Computed values

Si3Ge (P-4m2) with Ga on 12.5% of the Ge sites (1.5×10²¹ cm⁻³) (ordered alloy, periodic array of neutral dopants, at the undoped r2SCAN lattice, no spin-orbit coupling) was studied in LAK on r²SCAN geometries (remark: not checked against measurements), where its scattering potential of the dopant for valence band holes (product of cell volume and r.m.s. matrix element, wave vector change 0.81 Å⁻¹, 0.34 eV from the band edge) equals 95 eV Å³.
Within rev-vdW-DF2, SiCl4 adsorbed on Ni/Si-terminated NiSi(111) is found to have a maximum Cl-Si bond length within the adsorbate of 2.04 Å.
A Ga atom (bonded to 4 O; 3.67 Å from the defect) at an O vacancy (charge 0; the missing O was bonded to 1 In, 1 Ga and 1 Zn; nearest metals Zn at 1.7 Å, In at 1.8 Å, Ga at 2.4 Å, Zn at 2.9 Å and In at 3.2 Å) in amorphous phase of In-Ga-Zn-O with 2:1:2 cation stoichiometry was studied in HSE06 on r²SCAN geometries (remark: such values missed their lab check; a learned potential made the glass), where its C_Q (e²qQ/h) of ⁷¹Ga equals 18.7 MHz.
Within PBE0-D3(BJ) on r²SCAN+rVV10 geometries, one CH4 molecule in organosilica glass (SiCOH) with Si:CH3 = 3:1 (model composition Si30C10O55H30) (at the bottleneck in one periodic cell, closest contact 2.01 Å between H of the gas and H of the glass, opening centred 1.27 Å from the nearest atom of the undisturbed structure) (remark: not checked against measurements; the glass is a bond-switching model) is found to have an energy barrier for permeation from the gas phase to the highest saddle point on the most favourable path through the glass of 0.49 eV and an Ea for diffusion (highest transition state on the easiest route through the glass vs. the most stable site) of 0.77 eV.
Within transition-state theory on optB88-vdW//r²SCAN+rVV10, (cyclopentadienyl)tris(dimethylamido)hafnium adsorbed on a full inhibitor layer of HCOOH (bound by HCOOH → CHO2* + ½ H2; 6.7 per nm²) on bare copper(111) (slab cell with a surface area of 1.48 nm²) (remark: not checked against measurements; with estimated vibrations) is found to have an Arrhenius activation energy of molecular desorption at 250 °C of 1.04 eV, a log10 of the molecular desorption rate constant in s⁻¹ at 150 °C of 6.7, a log10 of the molecular desorption rate constant in s⁻¹ at 250 °C of 9.1 and a log10 of the molecular desorption rate constant in s⁻¹ at 350 °C of 10.7.
Within HSE06, interstitial H in amorphous Ga-Zn-O with an Ga/Zn atomic ratio of 1/1 (remark: a learned potential made the glass; not checked against measurements; leaves out levels buried in the valence band; some of its traps are shallow in r2SCAN, and may ionise in a larger cell) is found to have a standard deviation over sites of the filled Kohn-Sham defect level (charge -1, as a hydroxyl beside two trapped electrons) of 0.39 eV.
The reaction [C3H9OSi]* + Hf(NMe2)4 → NMe2* + [C3H9OSi]Hf(NMe2)3* (Hf(NMe2)4 = tetrakis(dimethylamido)hafnium) at a full inhibitor layer of methoxytrimethylsilane (bound by SiMe3(OMe) → SiC4H11O* + ½ H2; 2.5 per nm²), less one molecule per cell, on bare ruthenium(0001) (1.57 nm² periodic slab, gas held at 10 Pa) was studied in transition-state theory on r²SCAN+rVV10 (remark: not checked against measurements; from a constrained structure, not a true saddle; with estimated vibrations), where its log10 of the forward prefactor in s⁻¹ at 250 °C, with the adsorbed state as the initial state equals 13.1 and its log k (base 10, k in s⁻¹) for the surface reaction from the adsorbed state at 250 °C equals -3.2.
Within LAK ΔSCF on r²SCAN geometries, a Hf atom (bonded to 5 O at 1.99 to 2.13 Å; 2.1 Å from the defect's centre; 3.1 Å into the monoclinic HfO2(010) from the electrode's outer plane) at an O vacancy (1.6 Å into the monoclinic HfO2(010) from the electrode's outer plane) in a stack of monoclinic HfO2(010) between TiN(001) electrodes with 7.5 more O per nm² (remark: atoms' shifts narrowly missed their lab check; one small model of the interface; a lower structure may be missing; a final state screened by an electron from the metal, up to 1 eV under the poorly screened one; the shift's zero is unsure by a few tenths of an eV; the frozen core made Hf's shifts 21% too large in test molecules) is found to have a Hf 4f XPS chemical shift relative to the average binding energy 3–5.5 Å from the metal electrode in defect-free monoclinic HfO2(010) of 0.00 eV.
N2H4* dissociation to NH2NH* and H* on the Mo(110) surface at a Cp precoverage of 2.3 nm⁻² (lateral cell area: 1.75 nm²) was studied in rev-vdW-DF2 (remark: the barrier may be too high, as the path starts above the reactants' lowest state), where its N–H distance in the transition state, breaking bond equals 1.27 Å, its abs(ν_imag) at the TS, rigid slab equals 1047 cm⁻¹, its net adsorbate charge at the transition state from Bader analysis equals -0.31 e and its ZPVE correction to the forward barrier height equals -0.16 eV.
A Zn atom (neighbours O at 1.92, 1.93 and 2.04 Å; H at 1.70 Å; nearest metal Zn at 2.94 Å; 1.7 Å from the defect) at an O vacancy holding two H (charge 0; as two H on metals; the missing O was bonded to 2 In and 2 Zn; nearest metals Zn at 2.1 Å, Zn at 2.2 Å, In at 2.2 Å, In at 2.5 Å and Zn at 3.5 Å) in amorphous phase of In-Ga-Zn-O with 1:1:2 cation stoichiometry was studied in HSE06 ΔSCF on r²SCAN geometries (remark: not checked against measurements; a learned potential made the glass), where its core-electron binding energy shift ΔCEBE of Zn 2p from the Zn mean in the defect-free film equals -0.14 eV.
Within r2SCAN, interstitial Zn in ferroelectric LiNbO3 [R3c] (remark: a lower state may be missing) is found to have an unpaired electron count at charge +1 of 1.
Within a collision-limit estimate on r²SCAN-D4//PBE0-D3(BJ), the gas-phase reaction Sr(dmae)2 → Sr(dmae) + dmae (dmae: 2-dimethylaminoethoxo) (remark: not checked against measurements) is found to have a maximum possible log10 k∞ at 200 °C, k∞ in s⁻¹ of -22.4, a maximum possible log10 k∞ at 300 °C, k∞ in s⁻¹ of -14.9 and a maximum possible log10 k∞ at 400 °C, k∞ in s⁻¹ of -9.6.
Within r²SCAN+rVV10, monoclinic P21/c ZrO2 co-doped with Ca (6.25%) and W (6.25%) on the cation sublattice (stress-free, Zr28Ca2W2O64 SQS supercell, one configuration) (remark: not checked against measurements) is found to have an average high-frequency dielectric constant ε∞ of 4.96.
Within transition-state theory on HSE06-D3(BJ)//r²SCAN+rVV10, the reaction O-Si(nPr)Cl2* + H2O → O-Si(nPr)Cl(OH)* + HCl (co-reactant's ligand exchange; following O-H* + Si(nPr)Cl3 → O-Si(nPr)Cl2* + HCl; the grafted Si is bonded to one O of the surface) on a-SiO2 surface, OH coverage 4.1 nm⁻² (lateral cell area of 1.45 nm²) (remark: r2SCAN+rVV10 missed its lab check on barriers; a lower path may exist; one patch of a glass that a learned potential made) is found to have a lg(k/s⁻¹), adsorbed state → TS, at 300 °C of 4.1 and a lg(k/s⁻¹), adsorbed state → TS, at 400 °C of 5.2.
Within ωB97M-V/SMD//B3LYP-D4, the second intermediate minimum along the reaction coordinate for Si–N scission by NH3 in the water-solvated silicon nitride model cluster Si(NH2)2(OH)-NHSiH3 (3 further explicit waters, etchant at 1 mol/L, associative path; at this point: adduct) is found to have a Wiberg bond order (WBO) of the silicon–nitrogen bond to the leaving group of 0.42, an IAO charge on the central Si atom of 1.73 e and a leaving-nitrogen IAO charge of -0.94 e.
Within r²SCAN-D4//ωB97X-D3(BJ), gaseous RuCl2(CO) (name: carbonyldichlororuthenium) (remark: the singlet is spin-contaminated, so the true gap may differ much) is found to have a singlet–triplet electronic energy gap (ES − ET) of 0.17 eV.